According to r2SCAN, Ag2BeGeO4 (I-4) has a mean atoms-in-molecules (AIM) basin volume for Ag of 17.5 Å^3, a mean atoms-in-molecules (AIM) basin volume for Be of 1.4 Å^3, a mean atoms-in-molecules (AIM) basin volume for Ge of 7.3 Å^3 and a mean atoms-in-molecules (AIM) basin volume for O of 12.6 Å^3.
According to r2SCAN+rVV10, Rb₄CaCd₃Br₁₂ (Im3̄m, #229) has a mean atoms-in-molecules (AIM) basin volume for Rb of 32.0 Å^3, a mean atoms-in-molecules (AIM) basin volume for Ca of 12.9 Å^3, a mean atoms-in-molecules (AIM) basin volume for Cd of 16.3 Å^3 and a mean atoms-in-molecules (AIM) basin volume for Br of 39.7 Å^3.
According to r2SCAN, NaAu(IO₃)₄ (P2₁/c, #14) has a mean atoms-in-molecules (AIM) basin volume for Na of 8.5 Å^3, a mean atoms-in-molecules (AIM) basin volume for Au of 18.1 Å^3, a mean atoms-in-molecules (AIM) basin volume for I of 16.6 Å^3 and a mean atoms-in-molecules (AIM) basin volume for O of 15.1 Å^3.
At the r2SCAN level, Th₄Pt₃Au (Imm2, #44) shows a mean atoms-in-molecules (AIM) basin volume for Th of 22.5 Å^3, a mean atoms-in-molecules (AIM) basin volume for Pt of 27.7 Å^3 and a mean atoms-in-molecules (AIM) basin volume for Au of 28.1 Å^3.
At the r2SCAN level, HfTaCo₄ (F4̄3m, #216) shows a mean atoms-in-molecules (AIM) basin volume for Hf of 12.9 Å^3, a mean atoms-in-molecules (AIM) basin volume for Ta of 15.3 Å^3 and a mean atoms-in-molecules (AIM) basin volume for Co of 12.7 Å^3.
At the r2SCAN level, Au5Zn6 (Immm) shows a mean atoms-in-molecules (AIM) basin volume for Au of 20.6 Å^3 and a mean atoms-in-molecules (AIM) basin volume for Zn of 12.6 Å^3.
According to r2SCAN+rVV10, Ag₂FeSnSe₄ (Pmn2₁, #31) has a mean atoms-in-molecules (AIM) basin volume for Ag of 23.4 Å^3, a mean atoms-in-molecules (AIM) basin volume for Fe of 14.5 Å^3, a mean atoms-in-molecules (AIM) basin volume for Sn of 21.9 Å^3 and a mean atoms-in-molecules (AIM) basin volume for Se of 30.9 Å^3.
According to r2SCAN, Li₂PtSi₃ (P6₃/mmc, #194) has a mean atoms-in-molecules (AIM) basin volume for Li of 3.5 Å^3, a mean atoms-in-molecules (AIM) basin volume for Pt of 26.3 Å^3 and a mean atoms-in-molecules (AIM) basin volume for Si of 17.7 Å^3.
According to r2SCAN, MgHf₂C (P6₃/mmc, #194) has a mean atoms-in-molecules (AIM) basin volume for Mg of 11.3 Å^3, a mean atoms-in-molecules (AIM) basin volume for Hf of 23.6 Å^3 and a mean atoms-in-molecules (AIM) basin volume for C of 14.3 Å^3.
According to r2SCAN, Y2Pd4SnGe3 (P-4m2) has a mean atoms-in-molecules (AIM) basin volume for Y of 16.3 Å^3, a mean atoms-in-molecules (AIM) basin volume for Pd of 20.7 Å^3, a mean atoms-in-molecules (AIM) basin volume for Sn of 20.4 Å^3 and a mean atoms-in-molecules (AIM) basin volume for Ge of 18.2 Å^3.
According to r2SCAN, La₃Ni₂Pd₂Si₄ (Immm, #71) has a mean atoms-in-molecules (AIM) basin volume for La of 21.5 Å^3, a mean atoms-in-molecules (AIM) basin volume for Ni of 18.2 Å^3, a mean atoms-in-molecules (AIM) basin volume for Pd of 19.0 Å^3 and a mean atoms-in-molecules (AIM) basin volume for Si of 18.9 Å^3.
At the r2SCAN level, ZrVFe (Amm2, #38) shows a mean atoms-in-molecules (AIM) basin volume for Zr of 15.3 Å^3, a mean atoms-in-molecules (AIM) basin volume for V of 14.9 Å^3 and a mean atoms-in-molecules (AIM) basin volume for Fe of 17.0 Å^3.
According to r2SCAN, Ca3Ag4Ga4 (Immm) has a mean atoms-in-molecules (AIM) basin volume for Ca of 14.4 Å^3, a mean atoms-in-molecules (AIM) basin volume for Ag of 24.8 Å^3 and a mean atoms-in-molecules (AIM) basin volume for Ga of 23.4 Å^3.
At the r2SCAN level, NiIr₂Zn (C2/m, #12) shows a mean atoms-in-molecules (AIM) basin volume for Ni of 10.6 Å^3, a mean atoms-in-molecules (AIM) basin volume for Ir of 16.1 Å^3 and a mean atoms-in-molecules (AIM) basin volume for Zn of 10.3 Å^3.
At the r2SCAN level, Ba₅SnGe₂ (I4/mcm, #140) shows a mean atoms-in-molecules (AIM) basin volume for Ba of 34.2 Å^3, a mean atoms-in-molecules (AIM) basin volume for Sn of 67.6 Å^3 and a mean atoms-in-molecules (AIM) basin volume for Ge of 41.5 Å^3.
At the r2SCAN level, Sc₃Mg₂Cu₃ (Immm, #71) shows a mean atoms-in-molecules (AIM) basin volume for Sc of 12.5 Å^3, a mean atoms-in-molecules (AIM) basin volume for Mg of 15.6 Å^3 and a mean atoms-in-molecules (AIM) basin volume for Cu of 25.7 Å^3.